Calculations on In2SiS3 [P-1] with r2SCAN+rVV10 yield an isochoric specific heat at 298 K of 0.379 J/(g K). With r²SCAN, we obtain for strontium lutetium oxide (SrLu2O4) [Pnma, No. 62] an isochoric specific heat at 298 K of 0.291 J/(g K). Calculations on Zr2N2Se [P63/mmc] with r²SCAN yield an isochoric specific heat at 298 K of 0.344 J/(g K). With r2SCAN+U, we obtain for CrVO4-type titanium(III) phosphate [Cmcm, No. 63] an isochoric specific heat at 298 K of 0.670 J/(g K). Calculations on the magnesium manganese selenide MgMnSe2 [R3m, No. 160] with r2SCAN+rVV10 yield an isochoric specific heat at 298 K of 0.392 J/(g K). With r²SCAN, we obtain for the lithium strontium nitride Li4SrN2 [I4_1/amd, No. 141] an isochoric specific heat at 298 K of 0.931 J/(g K). Calculations on SrMg2MoN4 [Pmn21] with r²SCAN yield an isochoric specific heat at 298 K of 0.514 J/(g K). With r²SCAN, we obtain for CuInS2 [Pna21] an isochoric specific heat at 298 K of 0.377 J/(g K). Calculations on Na2ZnB6O11 [C2/c, No. 15] with r²SCAN yield an isochoric specific heat at 298 K of 0.799 J/(g K). Calculations on Cd3SeS2 [Fdd2] with r2SCAN+rVV10 yield an isochoric specific heat at 298 K of 0.293 J/(g K). Calculations on the magnesium nickel fluoride Mg2NiF6 [P4_2/mnm, No. 136] with r2SCAN+U yield an isochoric specific heat at 298 K of 0.826 J/(g K). With r²SCAN, we obtain for LaGaOS2 [Pbcm] an isochoric specific heat at 298 K of 0.374 J/(g K). With r2SCAN+rVV10, we obtain for CsCl-type barium selenide an isochoric specific heat at 298 K of 0.227 J/(g K). Calculations on the calcium tin sulfide Ca3Sn2S7 [P6_3, No. 173] with r2SCAN+rVV10 yield an isochoric specific heat at 298 K of 0.470 J/(g K). With r²SCAN, we obtain for ordered inverse spinel magnesium orthotitanate an isochoric specific heat at 298 K of 0.790 J/(g K). With r2SCAN+rVV10, we obtain for CuIn5Se8 [P-42m] an isochoric specific heat at 298 K of 0.263 J/(g K).